- GeSiCSn (space group P3m1): GGA-PBE electronic DOS in a window of about ±0.2 eV centered on the Fermi energy 0.064 states/eV per atom
- Sn3Ge2Si (space group Cm): GFN1-xTB (tight binding) (remark: without LO-TO splitting) top zone-centre optical mode 364 cm-1
- Mg5ZnO6 (space group C2/m), +2.4% (001) biaxial strain: GGA-PBEsol m_e* 0.32 mₑ
- ordered BaHf0.25Zr0.25Ti0.5O3 (space group I4/mmm), -0.5% (001) biaxial strain: GGA-PBEsol hole effective mass m_h* harmonically averaged over directions 1.160 mₑ, E_strained − E_unstrained 0.893 meV/atom, average of the two in-plane principal stresses (tension taken as positive) -1.884 GPa
- Ag4AuNiSn2 (space group P-4m2), in the Ag4CuNiSn2 lattice: GGA-PBEsol mean nearest-neighbour (NN) spacing 2.774 angstrom, ⟨d⟩ from the Au site to its 12 NNs 2.816 angstrom
- Pb2ZrTiO6 (space group P4mm): SevenNet-l3i5+D3(BJ) (machine-learned potential) mean atomic volume 13.9 Å^3/atom
- Pb2AlTaO6 (space group P4/mmm), +1% biaxial strain in the (001) plane, other dimensions held: HSE06@PBE computed VBM–CBM gap 3.01 eV
- TaVO5 (space group Pm): GGA-PBE (remark: doubtful) m_e* 0.84 mₑ